Simulation summary

BaSi2 (P6/mmm) / PBEsol / density of states within about 0.4 eV of the Fermi level: 0.526 states/eV per atom